[LAK on r²SCAN geometries] amorphous In-Ga-Zn-O (In:Ga:Zn = 2:1:1), Ga atom (bonded to 5 O; 3.89 Å from the defect) at an O vacancy (charge +2; the missing O was bonded to 4 In; nearest metals In at 2.1 Å, In at 2.2 Å, In at 2.6 Å, In at 2.9 Å and In at 3.5 Å) (remark: such values missed their lab check; a learned potential made the glass): C_Q(⁷¹Ga) = 2.9 MHz
[DFT-r2SCAN] amorphous In-Ga-Zn-O (In:Ga:Zn = 2:1:2), Ga atom (bonded to 4 O; 3.73 Å from the defect) at an O vacancy holding one H (charge +1; as H on metal; the missing O was bonded to 1 In, 1 Ga and 2 Zn; nearest metals Zn at 2.0 Å, Zn at 2.0 Å, Ga at 2.2 Å, In at 2.9 Å and Zn at 3.1 Å) (remark: such values missed their lab check; a learned potential made the glass; includes a lasting rearrangement of the glass): C_Q(⁷¹Ga) = -21.0 MHz, electric field gradient asymmetry parameter = 0.28
[DFT-r2SCAN] amorphous In-Ga-Zn-O (In:Ga:Zn = 3:1:2), Ga atom (bonded to 4 O; to 5 O without the defect; 2.28 Å from the defect) at an O vacancy holding two H (charge 0; as two H on metals; the missing O was bonded to 2 In, 1 Ga and 1 Zn; nearest metals In at 2.1 Å, In at 2.1 Å, Ga at 2.3 Å, Zn at 2.8 Å and Ga at 3.3 Å) (remark: such values missed their lab check; a learned potential made the glass; includes a lasting rearrangement of the glass): C_Q(⁷¹Ga) = 14.8 MHz, electric field gradient asymmetry parameter = 0.37
[LAK on r²SCAN geometries] amorphous In-Ga-Zn-O (In:Ga:Zn = 1:4:1), Ga atom (bonded to 3 O and 1 H; to 4 O without the defect; 1.66 Å from the defect) at an O vacancy holding one H (charge +1; as H on metal; the missing O was bonded to 1 In and 2 Ga; nearest metals Ga at 1.7 Å, Ga at 1.9 Å, In at 2.2 Å, Ga at 3.4 Å and In at 3.4 Å) (remark: such values missed their lab check; a learned potential made the glass): C_Q(⁷¹Ga) = -26.7 MHz
[HSE06 on r²SCAN geometries] amorphous In-Ga-Zn-O (In:Ga:Zn = 1:3:6), Ga atom (bonded to 4 O at 1.78 to 1.88 Å), quenched, defect-free, sample ID 2 (remark: such values missed their lab check; a learned potential made the glass): C_Q(⁷¹Ga) = -20.4 MHz
[HSE06 on r²SCAN geometries] amorphous Ga2O3, Ga atom (bonded to 6 O at 1.88 to 2.04 Å), defect-free, quenched sample 4 (remark: such values missed their lab check; a learned potential made the glass): C_Q(⁷¹Ga) = -13.6 MHz
[HSE06 on r²SCAN geometries] reduced-density amorphous InGaZnO4 (ρ = 4.75 g cm⁻³), Ga atom (bonded to 4 O at 1.83 to 1.89 Å), quenched, defect-free, sample ID 6 (remark: such values missed their lab check; a learned potential made the glass): C_Q(⁷¹Ga) = -19.1 MHz
[LAK on r²SCAN geometries] amorphous In-Ga-Zn-O (In:Ga:Zn = 2:2:1), Ga atom (bonded to 4 O; 3.07 Å from the defect) at interstitial H (charge -1; as H on metal; nearest metals In at 1.9 Å, In at 2.0 Å, Ga at 2.6 Å, Ga at 3.1 Å and In at 3.1 Å) (remark: such values missed their lab check; a learned potential made the glass; usually not the lowest form at this charge): C_Q(⁷¹Ga) = 10.3 MHz